First-principles data

thorium nitride bromide (ThNBr) (P4/nmm), (001) biaxial strain, ε = -1.5% | DFT-HSE06 (remark: doubtful: it relaxed to a cell whose proportions differ from the given one's by over 8%) | computed minimum direct band gap 4.121 eV | total energy per atom referenced to zero strain 5.951 meV/atom | direction-averaged in-plane stress σ$_{ip}$ (positive for tension) -2.642 GPa
Cs$_{2}$LiInI$_{4}$ (P2/m) | DFT-r2SCAN | avg. NN distance at the Li site (6 neighbors) 3.269 Å